Computed values

diamond cubic Si (space group Fd-3m), Au on Si's site next to interstitial Mn, charge -1, spin 5/2, about C3v symmetry, nucleus: Au with 4 Si at 2.33 to 2.43 Å and 1 Mn at 2.52 Å, part of the defect, 2.52 Å from the atom with the most spin; DD-PBE0 on HSE06 geometries (remark: transition-metal guests' couplings missed their lab check; sensitive to the k-mesh); isotropic part of the ¹⁹⁷Au hyperfine tensor 1.79 MHz; ¹⁹⁷Au anisotropic hyperfine coupling b (A∥ = a + 2b) -0.86 MHz